1. BaAlInSe2Te2 (Ama2, No. 40): HSE06 (remark: doubtful: it includes the strain energy of another functional's geometry) ΔE_mix vs. Cccm BaAl2Se2Te2 and Cccm BaIn2Se2Te2 3.812 meV/atom